Calculated properties

amorphous InGaZnO₄ (a-InGaZnO₄), O atom (bonded to 2 In, 1 Ga and 1 Zn at 1.93 to 2.27 Å) (the lower in coupling of 2 such), defect-free, quenched sample 6; HSE06 on r2SCAN geometries (remark: such values missed their lab check; a learned potential made the glass); ¹⁷O quadrupolar coupling constant C_Q -2.33 MHz